Simulation summary

| compound | case | theory | remark | ¹¹⁵In C_Q [MHz] | asymmetry parameter η of the electric field gradient tensor |
|---|---|---|---|---|---|
| amorphous In-Ga oxide (In:Ga = 1:1) | In atom (bonded to 5 O; to 6 O without the defect; 2.63 Å from the defect) at an O vacancy (charge 0; the missing O was bonded to 3 In and 1 Ga; nearest metals Ga at 1.6 Å, In at 2.1 Å, In at 2.6 Å, In at 2.6 Å and Ga at 3.6 Å) | r2SCAN | such values missed their lab check, which had only other elements; a learned potential made the glass | -469 | 0.43 |